Computed values

## Cd2Zn3S4Se in R3m
PBEsol results
formation energy per atom: -0.7 eV per atom

## Co7Al9 in Pm-3m, #221, Zn_Al (next to 7 Al and 7 Co), substituted fraction x = 1/18
SevenNet-0 (machine-learned potential) results
substitution energy: 0.9 eV